Computed values

gas-phase reaction Co(acac)(CO)2 + H2 → CoH(CO)2 + Hacac, acac: acetylacetonato / PBE0-D3(BJ) (remark: a ground state's spin is unsure) / magnitude of the imaginary frequency at the transition state 955 1/cm / rTS(H-H, breaking) 1.010 Å / dTS(Co-O), breaking bond 3.091 Å / O-H distance of the forming bond at the TS 1.241 Å / Co-H distance of the forming bond at the TS 1.644 Å
amorphous SiO2 with 4.1 OH per nm², reaction O-SiCl3* + H2O → O-SiCl2(OH)* + HCl (co-reactant's ligand exchange; following O-H* + SiCl4 → O-SiCl3* + HCl; the grafted Si is bonded to one O of the surface), 1.45 nm² cell / ωB97M-V//r²SCAN+rVV10 with a CCSD(T) cluster correction (remark: not checked against measurements; one patch of a glass that a learned potential made) / binding energy before reaction (negative if bound) -0.51 eV / reaction energy ΔE, separated reactants → separated products -0.18 eV / reaction energy to the adsorbed product state, referenced to the separated reactants, before desorption -0.49 eV / desorption energy of the gas-phase product 0.31 eV
hydroxylated monoclinic HfO2(-111), with 2.3 terminal OH and 2.3 bridging OH per nm², surface Hf atom (bonded to 6 O, and to O of the adsorbate; 1.6 Å below the adsorbate-free surface's top heavy atom; one of 3 alike) beside intact adsorbed W(CO)6, coverage 0.76 per nm² / r²SCAN ΔSCF on r²SCAN+rVV10 geometries (remark: its lab check passed, but had no case like this; a bond of the surface opens; less sure for a transition metal in a compound) / Hf 4f7/2 core-level shift with respect to the substrate line 0.09 eV / initial-state contribution to the Hf 4f7/2 core-level shift relative to the substrate peak 0.07 eV / screening component of the substrate-referenced hafnium 4f7/2 binding-energy shift 0.02 eV
gaseous CuCl(vtms), name: chloro(vinyltrimethylsilane)copper / ωB97X-D3(BJ) / ZPE 4.281 eV
NbAs (niobium arsenide) (I41md), unsupported 1.77-nm-thick nanosheet with (001) faces, made, non-symmetric slab, 12 layers of atoms, niobium-terminated upper face decorated with ordered nitrogen adatoms (8.3 nm⁻²), at 300 K, current parallel to the more resistive <100> axis in the film plane / DFT-r2SCAN (remark: not checked against measurements) / width-normalised ballistic conductance for a chemical potential shift of -0.2 eV 8.52 G₀/nm / width-normalised ballistic conductance for a chemical potential shift of -0.1 eV 8.05 G₀/nm / width-normalised ballistic conductance for a chemical potential shift of +0.1 eV 4.69 G₀/nm / width-normalised ballistic conductance for a chemical potential shift of +0.2 eV 3.60 G₀/nm
amorphous InGaZnO_x (In/Ga/Zn molar ratio 2/2/1), In atom (bonded to 6 O at 2.13 to 2.35 Å), defect-free quenched configuration #1 / DFT-r2SCAN (remark: such values missed their lab check, which had only other elements; a learned potential made the glass) / nuclear quadrupole interaction constant C_Q(¹¹⁵In) 196 MHz / quadrupolar asymmetry 0.68
tetragonal P42/nmc Hf0.5Zr0.5O2 with Mg substituting 3.12% of the cation sites and charge-compensating vacancies on 1.56% of the O sites, εxx = εyy = +2% referred to the polar phase's (111) plane, this phase's own lowest-energy orientation, one SQS realization, Zr16Hf15MgO63 / DFT-PBEsol (remark: not checked against measurements; the tetragonal cell is distorted, and is tetragonal only on average) / min(apc, bpc, cpc) 5.070 Å / intermediate pseudo-cubic cell parameter 5.108 Å / largest pseudocubic lattice parameter 5.196 Å
dissociation of adsorbed HI into adsorbed H and I on Ru(0001) / r²SCAN+rVV10//rev-vdW-DF2 (remark: the same calculation in rev-vdW-DF2 missed its lab check; the path may rise further; only an estimate, as no saddle converged; the top lies below the separated reactants or products) / activation energy from the adsorbed reactant -0.01 eV / apparent activation energy relative to the gas-phase reactant -0.90 eV
reaction SiH2Cl* → SiHCl* + H* on Ru/Si-terminated CsCl-type RuSi(110) / harmonic transition-state theory on RPBE//rev-vdW-DF2 / log10 of the forward rate coefficient in s⁻¹ at 200 °C 8.1 / log10 of the forward rate coefficient in s⁻¹ at 300 °C 9.1 / log10 of the forward rate coefficient in s⁻¹ at 400 °C 9.8 / log₁₀(k_−1/s⁻¹), reverse step, per site with θ = 1 for each reacting adsorbate, T = 300 °C 10.5
single-layer WSe2 stacked on polar single-layer In2S3 with the α-In2Se3 structure, 2×2 on √3×√3 cells, rotated by 30°, the polar layer strained to fit, as the polar layer's dipole switches from away from WSe2 to toward it / r²SCAN+rVV10 (remark: not checked against measurements; rough, as the gap is nearly or fully closed) / energy change per unit area 0.83 meV/Å² / CBO change (WSe2 minus polar layer) -1.392 eV / atom-averaged electrostatic potential shift, WSe2 minus polar layer 1.434 V
h-BN (P63/mmc), interstitial H, at the measured lattice, charge +1, C3v symmetry, local vibrational mode: the only one, mainly a stretch of N-H / RPBE / harmonic vibrational frequency 3102 1/cm
gas-phase reaction TiCp2Me2 + H2 → TiCp2HMe + CH4 / ωB97M-V / magnitude of the imaginary frequency at the transition state 504 1/cm / rTS(H-H, breaking) 0.853 Å / dTS(Ti-C), breaking bond 2.377 Å / C-H distance of the forming bond at the TS 1.635 Å / Ti-H distance of the forming bond at the TS 1.856 Å
H2 adsorbed on bare Cu(111), coverage 1.14 per nm², intact / r²SCAN+rVV10 (remark: this method missed its lab check; at best metastable, as a reacted form is lower in r2SCAN+rVV10) / adsorption energy E_ads (negative = exothermic) -0.04 eV
clean (110) surface of tungsten, reaction [C4H10O3P]H* + HfCp2Me2 → [C4H10O3P]Hf(C5H5)2Me* + CH4 (HfCp2Me2 = bis(cyclopentadienyl)dimethylhafnium) at a full inhibitor layer of butylphosphonic acid (bound by BuPO3H2 → PC4H10O3* + ½ H2; 5.4 per nm²), cell footprint 1.48 nm², gas pressure set to 10 Pa / transition-state theory on rev-vdW-DF2//r²SCAN+rVV10 (remark: not checked against measurements; from a constrained structure, not a true saddle; with estimated vibrations) / Arrhenius activation energy at 250 °C, relative to the adsorbed state 4.92 eV / lg(k/s⁻¹) for the reaction starting from the adsorbed state, 250 °C -37.4 / log10 of the probability of reaction per gas-surface collision at 250 °C -51.1
polar orthorhombic (Pca21) Hf0.5Zr0.5O2 with Ga on 6.25% of the cation sites and compensating vacancies on 1.56% of the O sites, (001) layer biaxially strained by -2%, one Hf15Zr15Ga2O63 quasirandom cell, no configurational averaging / r²SCAN+rVV10 / effective CN of O 3.4 / d_mean(O), bond length 2.109 Å
non-crystalline InGaZnO4, 15 O atoms (those within 4 Å of the defect) at an O vacancy holding two H (charge 0; as two H on metals; the missing O was bonded to 3 In and 1 Zn; nearest metals In at 1.8 Å, Zn at 2.0 Å, In at 2.2 Å, In at 2.6 Å and Ga at 3.5 Å) / DFT-r2SCAN (remark: not checked against measurements; a learned potential made the glass; includes a lasting rearrangement of the glass) / average initial-state O 1s core-level binding energy shift relative to the same atoms in the defect-free structure -0.08 eV
fluorite calcium fluoride, P substitutional on F, Δμi = 0 for all elements, relative to the elemental phases / DFT-HSE06 (remark: not checked against measurements) / E_form (EF at midgap) 10.07 eV / ground-state defect charge for EF − EV = Eg/2 1 e / defect formation energy of the +4 charge state for EF at the valence band edge -7.22 eV / defect formation energy of the +2 charge state for EF at the valence band edge 0.71 eV / defect formation energy of the +1 charge state for EF at the valence band edge 5.35 eV / defect formation energy of the 0 charge state for EF at the valence band edge 10.61 eV
wurtzite GaN (P63mc), vacancy of Ga, charge -2, spin 1/2, about Cs symmetry, nucleus: N with 3 Ga at 1.92 to 1.93 Å, with the most spin / DFT-HSE06 / smallest-magnitude principal value of the ¹⁴N hyperfine tensor -0.48 MHz / ¹⁴N principal hyperfine coupling constant (middle by magnitude) -0.55 MHz / largest-magnitude principal component of the nitrogen-14 hyperfine interaction 116 MHz / core spin-polarisation contribution to the ¹⁴N Fermi contact term -39.4 MHz
TaN (tantalum nitride) (P-6m2), WC structure, uniaxial tensile stress along [0001] superimposed on a constant 4 GPa hydrostatic pressure, stress and strain measured from the pressurized state / DFT-PBEsol (remark: past the first instability in r2SCAN) / true stress σ at a tensile strain of 17.5% 97.3 GPa / true stress σ at a tensile strain of 20% 105.1 GPa / true stress σ at a tensile strain of 22.5% 111.5 GPa / true stress σ at a tensile strain of 25% 116.7 GPa / true stress σ at a tensile strain of 27.5% 120.6 GPa / true stress σ at a tensile strain of 30% 122.8 GPa
reaction Ni(Me-amd)2(g) + 2/3 Si3H8(g) → NiSi2(s) + 2 HMe-amd(g) + 5/3 H2(g), HMe-amd: N,N'-dimethylacetamidine, Me-amd: N,N'-dimethylacetamidinate / rev-vdW-DF2 (remark: this method missed its lab check, putting depositions too far uphill) / reaction energy without zero-point or thermal corrections -2.89 eV / thermodynamic driving force as ΔG of reaction at 200 °C, each gas at 1 bar -3.78 eV / thermodynamic driving force as ΔG of reaction at 300 °C, each gas at 1 bar -3.99 eV / thermodynamic driving force as ΔG of reaction at 400 °C, each gas at 1 bar -4.19 eV
Pb-doped rutile TiO2 with 1 Pb replacing Ti and 1 O vacancy per 16 formula units, T = 0 K, single domain, strain fixed at the zero-stress geometry, most favorable configuration found, SG Cm, ideal rutile cell axes, a ≤ b / r²SCAN+rVV10 with PBEsol's Born charges and ε∞ (remark: this method missed its lab check; the rutile cell is partly reconstructed; the rutile cell can't hold a distortion that may lower it; the cell is polar, so this may be a frozen ferroelectric's response; undoped rutile TiO2 comes out much too soft) / effective dielectric constant along the c axis over a ±1 MV/cm field range 201 / induced dipole moment per unit volume at 1 MV/cm along +c or −c, whichever is dielectrically stiffer 14.68 μC/cm² / stored energy density U for a 1 MV/cm field in the less polarizable sense of the c axis 6.68 J/cm³ / induced polarization at 1 MV/cm in the softer direction along the c axis 20.66 μC/cm² / volumetric energy density stored on charging to 1 MV/cm along c with the softer bias polarity 9.29 J/cm³
amorphous In-Ga-Zn oxide (In:Ga:Zn = 3:1:2), O atom (bonded to 2 In and 1 Ga; 3.61 Å from the defect) at an O vacancy holding one H (charge +1; as H on metal; the missing O was bonded to 2 In and 2 Zn; nearest metals Zn at 1.8 Å, In at 2.1 Å, In at 2.5 Å, Zn at 2.6 Å and In at 3.1 Å) / DFT-r2SCAN (remark: not checked against measurements; a learned potential made the glass; without the cell's charged background, about 0.2 eV higher per unit of positive charge; with the core hole its sign may differ) / initial-state O 1s core-level binding energy shift relative to the O average in the defect-free film -0.30 eV / initial-state chemical shift of the O 1s XPS binding energy from the same atom's defect-free value -0.06 eV
Al/Co-terminated CoAl(110) with adsorbed Al(CH2CHCH2)I2 / rev-vdW-DF2 (remark: this method missed its lab check; an adsorbate has partly split; close to its periodic image, so may depend on the cell's size; some starts fell apart, so it may be short-lived) / E_ads (negative if bound) -3.63 eV / energy of formation from Al(s), CH4(g), HI(g) and H2(g) -2.17 eV
amorphous In-Ga-O with In:Ga = 2:1, O atom (bonded to 1 In and 2 Ga; 2.87 Å from the defect) at an O vacancy (charge 0; the missing O was bonded to 1 In and 2 Ga; nearest metals In at 1.7 Å, Ga at 1.8 Å, Ga at 2.5 Å, Ga at 3.3 Å and In at 3.4 Å) / HSE06 on r²SCAN geometries (remark: such values missed their lab check; a learned potential made the glass; includes a lasting rearrangement of the glass) / ¹⁷O quadrupolar coupling constant C_Q 5.11 MHz
monoclinic HfO2(001) slab confined between the (001) faces of two Ti3AlC electrodes, C atom (bonded to 6 Ti at 2.02 to 2.16 Å; 4.0 Å from the defect's centre; 2.0 Å into the electrode from the electrode's outer plane) at O on C's site (2.1 Å into the electrode from the electrode's outer plane) in a stack / LAK ΔSCF on r²SCAN geometries (remark: atoms' shifts narrowly missed their lab check; one small model of the interface; the stack's own moments are left out) / C 1s core-level binding energy referenced to EF and calibrated against one experimental peak 282.07 eV / C 1s binding energy shift with respect to the average peak position within the electrode without the defect 0.07 eV
substitutional Cl on the Mo site at the (112)[1-10] symmetric tilt grain boundary of C11b MoSi2, 4.89 at/nm² of solute / r²SCAN + Landauer transport (remark: this method missed its lab check on pure metals' clean boundaries; the solute changed the boundary's structure; may not be converged; sensitive to the cell, as the crystal has few channels) / RA_doped − RA_clean 56.2 fΩ m² / RA 71.1 fΩ m² / mean probability of electron backscattering at the interface 90.2 % / Landauer conductance per unit cross-sectional area 0.01270 ×10¹⁵ S/m²
hydroxylated anatase TiO2(001), with 4.7 terminal OH per nm², surface O atom (bonded to Ti, and to Hf of the adsorbate; accepting an H bond from O; 0.2 Å above the adsorbate-free surface's top heavy atom) beside reacted HfCp(NMe2)3 (turned into C11H24HfN3 (with H from the slab, on O)), coverage 0.78 per nm² / r²SCAN on r²SCAN+rVV10 geometries (remark: the real surface's full reconstruction is left out; other products may be lower) / O Bader charge (ground state) -1.15 e / net Bader charge of the core-ionized oxygen atom, core-hole charge included -0.73 e
Nb(CH3)3Cl2* + SiH3* → Nb(CH3)3Cl* + SiH3Cl* on NbSi2(10-12) (Si termination) / harmonic transition-state theory on r²SCAN+rVV10//rev-vdW-DF2 (remark: the same calculation in rev-vdW-DF2 missed its lab check on barriers; the barrier may be too low, as DFT didn't follow the whole path) / log10 k_fwd (s⁻¹ per site, unit coverages) at 200 °C 2.7 / log10 k_fwd (s⁻¹ per site, unit coverages) at 300 °C 4.7 / log10 k_fwd (s⁻¹ per site, unit coverages) at 400 °C 6.1 / log₁₀(k_−1/s⁻¹), reverse step, per site with θ = 1 for each reacting adsorbate, T = 300 °C 2.1
ion-pair production in the gas phase (e + TaCl2Br → TaClBr⁺ + Cl⁻ + e) / r²SCAN-D4//ωB97X-D3(BJ) (remark: not checked against measurements; a ground state's spin is unsure) / thermochemical reaction threshold ΔE(0 K) 8.84 eV
near-interfacial V_O defect with one N atom added, a-Al2O3 on a-InGaZn4O7, in the amorphous Al2O3, 0.1 Å away from interface 1 / DFT-HSE06 (remark: one site in one model; a nearby site is lower; a lower state of another sort isn't counted; a lower structure may be missing; includes a wider rearrangement of the stack; not checked against measurements) / reaction energy of passivation with N2 as the atomic reservoir, EF at midgap of amorphous InGaZn4O7 (negative if exothermic) 2.19 eV / passivation reaction energy with NH3 as source and 3/2 H2 as by-product, EF at mid-gap of amorphous InGaZn4O7 (negative if exothermic) 3.30 eV
HfO2:(Gd,Nb) in the polar Pca2₁ phase, on 12.5% and 12.5% of cation sites respectively, cell relaxed to zero stress, single Hf24Gd4Nb4O64 SQS, all units switched together via the tetragonal structure / r²SCAN+rVV10 (remark: 4f levels left out) / average volume per cation in the transition-state structure 33.97 Å3 / calculated band gap (at the transition state) 3.58 eV
gaseous Ga(OEt)3, name: triethoxogallium / ωB97X-D3(BJ) / Ga–O interatomic distance (central atom to ligand) 1.774 Å / θ(O–Ga–O) 120 degrees